Computed values

PET-MAD-S 1.6 (machine-learned potential) gives an aluminum dopant on a zinc site (next to 4 Ta and 8 Zn) in tetragonal TaZn3 (P4/mmm, tetragonal) (1-in-24 replacement) a substitution energy E_sub of -0.10 eV.

r2SCAN meta-GGA gives a cobalt dopant on a tin site in ilmenite-type CaSnO3 (1-in-8 replacement) a substitution energy E_sub of 3.75 eV.

r2SCAN+rVV10 predicts that N substituting for O (site 2 of 3) in SrHfV2O8 (C2/m) (1 in 32) (remark: doubtful: it includes the strain energy of another functional's geometry) has a substitution energy E_sub of 5.31 eV.

AM05 predicts that Pb substituting for In in In2Si2O7 (C2/m) (1 in 6) (remark: doubtful: it includes the strain energy of another functional's geometry) has a substitution energy E_sub of 2.05 eV.

DFT (PBEsol) gives a lead dopant on an aluminum site in rhombohedral KAg2AlF6 (R-3, rhombohedral) (1-in-4 replacement) a substitution energy E_sub of 6.60 eV.

DFT-LDA gives an antimony dopant on a tin site (next to 2 Bi, 6 Sc and 4 Sn) in tetragonal Sc2Sn3Bi (I4_1/amd, tetragonal) (1-in-12 replacement) (remark: doubtful: it includes the strain energy of another functional's geometry) a substitution energy E_sub of -0.18 eV.

DFT (PBEsol) predicts that Hf substituting for Mg in MgGeP2 (I-42d) (1 in 8) (remark: doubtful) has a substitution energy E_sub of 1.19 eV.

rev-vdW-DF2 predicts that a zinc dopant on a gallium site in cubic CoGaSn (F-43m, cubic) (1-in-8 replacement) (remark: doubtful: it includes the strain energy of another functional's geometry) has a substitution energy E_sub of 0.22 eV.

HSE06 hybrid DFT gives a germanium dopant on a boron site in tetragonal Al3B2As5 (I-4m2, tetragonal) (1-in-10 replacement) (remark: doubtful: it includes the strain energy of another functional's geometry) a substitution energy E_sub of 0.20 eV.

r2SCAN meta-GGA gives an aluminum dopant on a gallium site (5-fold site) in orthorhombic Ba2Zn4Ga3Ge (C222, orthorhombic) (1-in-9 replacement) a substitution energy E_sub of 0.40 eV.

PET-OMAD-S (machine-learned potential) predicts that Cu substituting for Rh in VRh2Ga (P4/mmm) (1 in 16) has a substitution energy E_sub of 1.27 eV.

DFT-LDA predicts that Ni substituting for Ir in NaPbIrH6 (F-43m) (1 in 4) (remark: doubtful: it includes the strain energy of another functional's geometry) has a substitution energy E_sub of 2.38 eV.

r2SCAN meta-GGA gives a lithium dopant on a palladium site in tetragonal Fe2RhPd (P4/mmm, tetragonal) (1-in-8 replacement) (remark: doubtful: it includes the strain energy of another functional's geometry) a substitution energy E_sub of 0.93 eV.

DFT (PBEsol) gives Sn substituting for Nb in CrTa2NbC4 (R3m) (1 in 4) a substitution energy E_sub of 5.76 eV.

AM05 predicts that a lutetium dopant on a platinum site in A15 Nb3Pt (1-in-8 replacement) (remark: doubtful: it includes the strain energy of another functional's geometry) has a substitution energy E_sub of 2.93 eV.

PET-MAD-S 1.6 (machine-learned potential) gives a bismuth dopant on a germanium site in hexagonal ordered Mg2IrGe0.5Si0.5 (P-6m2, hexagonal) (1-in-4 replacement) a substitution energy E_sub of 1.59 eV.